{"formula": "unsupported (100) nanosheet comprising 6 cationic layers of orthorhombic Pca21-ZrO₂", "case": "P ∥ c, bare 1×2 slab cell, 2 Nd-for-Zr substitution(s) and 1 O vacancy per 51 Å², dopants mid-film", "xc": "one-shot HSE06 on r2SCAN+rVV10 orbitals and geometries", "remark": "not checked against measurements; the doped film is only metastable; the k-mesh can miss a band edge; 4f levels left out", "ionisation energy (face with the higher vacuum level) [eV]": 8.34, "ionisation energy (face with the lower vacuum level) [eV]": 7.92, "electron affinity (face with the higher vacuum level) [eV]": 3.55, "electron affinity (face with the lower vacuum level) [eV]": 3.13, "calculated band gap (counting any surface states) [eV]": 4.8}
{"formula": "free-standing (001) slab of antipolar orthorhombic (Pbca) ZrO₂ with 6 cation layers", "case": "Miller indices based on a 10.1 × 5.3 × 5.1 Å unit cell, unpassivated, 2 Y_Zr + 1 V_O per 53 Å² cell, Y in the surface cation layer", "xc": "r2SCAN+rVV10", "remark": "not checked against measurements; includes a lasting rearrangement of the host; the k-mesh can miss a band edge", "ionisation energy (face near the dopants) [eV]": 6.82, "ionisation energy (far face) [eV]": 6.85, "electron affinity (face near the dopants) [eV]": 3.08, "electron affinity (far face) [eV]": 3.11, "calculated band gap (counting any surface states) [eV]": 3.7}
{"formula": "vacuum-separated HfO₂ (111) slab containing 6 cation layers and constructed from the monoclinic structure (space group P21/c)", "case": "bare slab, 2 Gd_Hf + 1 V_O per 49 Å² cell, Gd in the 2nd cation layer", "xc": "one-shot HSE06 on r2SCAN+rVV10 orbitals and geometries", "remark": "not checked against measurements; the k-mesh can miss a band edge; 4f levels left out", "ionisation energy (face near the dopants) [eV]": 7.10, "ionisation energy (far face) [eV]": 7.93, "electron affinity (face near the dopants) [eV]": 2.18, "electron affinity (far face) [eV]": 3.01, "calculated band gap (counting any surface states) [eV]": 4.9}
{"formula": "a free-standing (-111) film of 6 cation layers cut from monoclinic (P21/c) ZrO2", "case": "bare, doped with 2 Ga for Zr and 1 O vacancy per 44 Å² cell, dopants in the middle layers", "xc": "r2SCAN+rVV10", "remark": "not checked against measurements; the k-mesh can miss a band edge", "ionisation energy (face with the higher vacuum level) [eV]": 6.88, "ionisation energy (face with the lower vacuum level) [eV]": 6.78, "electron affinity (face with the higher vacuum level) [eV]": 3.01, "electron affinity (face with the lower vacuum level) [eV]": 2.92, "calculated band gap (counting any surface states) [eV]": 3.9}
{"formula": "a free-standing (001) film of 6 cation layers cut from monoclinic (P21/c) Hf0.5Zr0.5O2", "case": "Hf and Zr in alternate planes, 2×1 cell, bare, doped with 1 Zn for Hf and 1 O vacancy per 53 Å² cell, dopants in the outermost cation layer at the face with the lower vacuum level before doping", "xc": "r2SCAN+rVV10", "remark": "not checked against measurements; the k-mesh can miss a band edge", "ionisation energy (face with the higher vacuum level before doping) [eV]": 7.64, "ionisation energy (face with the lower vacuum level before doping) [eV]": 7.12, "electron affinity (face with the higher vacuum level before doping) [eV]": 3.73, "electron affinity (face with the lower vacuum level before doping) [eV]": 3.22, "calculated band gap (counting any surface states) [eV]": 3.9}
{"formula": "unsupported 10-cation-layer slab model of the rutile (P42/mnm) SnO₂ (001) surface", "case": "1 HF(ads) per side per cell, cell area 23 Å²", "xc": "r2SCAN+rVV10", "remark": "the same calculation in HSE06 missed its lab check; sensitive to the arrangement of H; the k-mesh can miss a band edge", "ionisation energy (from the bulk band edge, face with the higher vacuum level) [eV]": 8.51, "ionisation energy (from the bulk band edge, face with the lower vacuum level) [eV]": 8.45}
{"formula": "a free-standing (-111) film of 6 cation layers cut from monoclinic (P21/c) ZrO2", "case": "bare, doped with 2 Lu for Zr and 1 O vacancy per 44 Å² cell, dopants in the middle layers", "xc": "one-shot HSE06 on r2SCAN+rVV10 orbitals and geometries", "remark": "not checked against measurements; the k-mesh can miss a band edge; 4f levels left out", "ionisation energy (face with the higher vacuum level) [eV]": 7.59, "ionisation energy (face with the lower vacuum level) [eV]": 7.55, "electron affinity (face with the higher vacuum level) [eV]": 2.61, "electron affinity (face with the lower vacuum level) [eV]": 2.56, "calculated band gap (counting any surface states) [eV]": 5.0}
{"formula": "free-standing (001) slab of tetragonal (P42/nmc) Hf₀.₅Zr₀.₅O₂ with 6 cation layers", "case": "orientation given in the axes of a 3.6 × 3.6 × 5.2 Å cell, Hf planes alternating with Zr planes, 4 H₂O per surface, in-plane cell area 26 Å²", "xc": "one-shot HSE06 on r2SCAN+rVV10 orbitals and geometries", "remark": "not checked against measurements; it may have no barrier to the lower form; some molecules are loosely bound and turn easily; sensitive to the arrangement of H; only metastable; the k-mesh can miss a band edge", "ionisation energy (face with the higher vacuum level) [eV]": 8.24, "ionisation energy (face with the lower vacuum level) [eV]": 8.16, "electron affinity (face with the higher vacuum level) [eV]": 2.21, "electron affinity (face with the lower vacuum level) [eV]": 2.12}
{"formula": "free-standing (101) slab of tetragonal (P42/nmc) Hf₀.₅Zr₀.₅O₂ with 6 cation layers", "case": "indexed on a 3.6 × 3.6 × 5.2 Å cell, Hf and Zr in alternate planes, 1×2 cell, bare, doped with 1 Si for Hf per 90 Å² cell, dopants in the outermost cation layer at the face with the lower vacuum level before doping", "xc": "r2SCAN+rVV10", "remark": "not checked against measurements; the k-mesh can miss a band edge", "ionisation energy (face with the higher vacuum level before doping) [eV]": 6.84, "ionisation energy (face with the lower vacuum level before doping) [eV]": 7.12, "electron affinity (face with the higher vacuum level before doping) [eV]": 2.79, "electron affinity (face with the lower vacuum level before doping) [eV]": 3.07, "calculated band gap (counting any surface states) [eV]": 4.0}
{"formula": "vacuum-separated Hf₀.₅Zr₀.₅O₂ (1̄11) slab containing 6 cation layers and constructed from the monoclinic structure (space group P21/c)", "case": "Hf and Zr in alternate planes, with 2 H2O taken up on each face, doped with 1 La for Hf and 1 interstitial H per 44 Å² cell, dopants in the outermost cation layer at the face with the higher vacuum level before doping", "xc": "r2SCAN+rVV10", "remark": "not checked against measurements; sensitive to the arrangement of H; the k-mesh can miss a band edge", "ionisation energy (face with the higher vacuum level before doping) [eV]": 6.38, "ionisation energy (face with the lower vacuum level before doping) [eV]": 6.55, "electron affinity (face with the higher vacuum level before doping) [eV]": 2.05, "electron affinity (face with the lower vacuum level before doping) [eV]": 2.23, "calculated band gap (counting any surface states) [eV]": 4.3}
{"formula": "Pbcn ZrO₂ (010) slab in vacuum (6 cation layers)", "case": "indices based on a 5.0 × 5.6 × 5.2 Å unit cell, bare surfaces", "xc": "r2SCAN+rVV10", "remark": "the same calculation in HSE06 missed its lab check; the Pbcn crystal isn't quite a minimum; it may have no barrier to the lower form; only metastable; the k-mesh can miss a band edge", "ionisation energy (from the bulk band edge, mean of both faces) [eV]": 5.16}
{"formula": "unsupported 6-cation-layer slab model of the rutile (P42/mnm) TiO₂ (110) surface", "case": "2×1 cell, bare faces, 1 magnesium in place of titanium and 1 oxygen vacancy per 38 Å² cell, dopants in the first cation layer from the surface", "xc": "one-shot HSE06 on r2SCAN+rVV10 orbitals and geometries", "remark": "not checked against measurements; the k-mesh can miss a band edge", "ionisation energy (face near the dopants) [eV]": 7.65, "ionisation energy (far face) [eV]": 8.23}
{"formula": "a free-standing (101) film of 6 cation layers cut from tetragonal (P42/nmc) Hf0.5Zr0.5O2", "case": "indexed on a 3.6 × 3.6 × 5.2 Å cell, Hf and Zr in alternate planes, bare, doped with 2 Sc for Hf and 1 O vacancy per 45 Å² cell, dopants in the second cation layer", "xc": "r2SCAN+rVV10", "remark": "not checked against measurements; the doped film is only metastable; the k-mesh can miss a band edge", "ionisation energy (face near the dopants) [eV]": 6.17, "ionisation energy (far face) [eV]": 7.15, "electron affinity (face near the dopants) [eV]": 1.87, "electron affinity (far face) [eV]": 2.84, "calculated band gap (counting any surface states) [eV]": 4.3}
{"formula": "a free-standing (0001) film of 6 cation layers cut from wurtzite (P63mc) ZnO", "case": "2×2 cell, with 4 × (NH2⁻ added on the positive face and H⁺ added on the negative face) per 36 Å² cell", "xc": "one-shot HSE06 on r2SCAN+rVV10 orbitals and geometries", "remark": "not checked against measurements; some molecules are loosely bound and turn easily; sensitive to the arrangement of H; the k-mesh can miss a band edge", "ionisation energy (polarization's positive face) [eV]": 4.24, "ionisation energy (polarization's negative face) [eV]": 4.35, "electron affinity (polarization's positive face) [eV]": 2.15, "electron affinity (polarization's negative face) [eV]": 2.27, "calculated band gap (counting any surface states) [eV]": 2.1}
{"formula": "unsupported (001) nanosheet comprising 6 cationic layers of orthorhombic Pca21-Hf₀.₅Zr₀.₅O₂", "case": "P ∥ c, Hf/Zr layer-ordered, 1×2 supercell, passivated by 2 OH⁻ on the +P face and 2 H⁺ on the −P face, 1 Mg_Hf + 1 V_O per 53 Å², dopants in the central layers", "xc": "one-shot HSE06 on r2SCAN+rVV10 orbitals and geometries", "remark": "not checked against measurements; the doped film is only metastable; sensitive to the arrangement of H; the k-mesh can miss a band edge", "ionisation energy (polarization's positive face) [eV]": 7.23, "ionisation energy (polarization's negative face) [eV]": 6.64, "electron affinity (polarization's positive face) [eV]": 2.15, "electron affinity (polarization's negative face) [eV]": 1.56, "calculated band gap (counting any surface states) [eV]": 5.1}
{"formula": "unsupported (001) nanosheet comprising 6 cationic layers of orthorhombic Pca21-HfO₂", "case": "polar axis c, 1×2 cell, with 2 × (OH⁻ added on the positive face and H⁺ added on the negative face), doped with 2 N for O and 1 O vacancy per 52 Å² cell, dopants in the outermost cation layer at the polarization's positive face", "xc": "one-shot HSE06 on r2SCAN+rVV10 orbitals and geometries", "remark": "not checked against measurements; includes a lasting rearrangement of the host; sensitive to the arrangement of H; the k-mesh can miss a band edge", "ionisation energy (polarization's positive face) [eV]": 7.49, "ionisation energy (polarization's negative face) [eV]": 6.25, "electron affinity (polarization's positive face) [eV]": 2.56, "electron affinity (polarization's negative face) [eV]": 1.32, "calculated band gap (counting any surface states) [eV]": 4.9}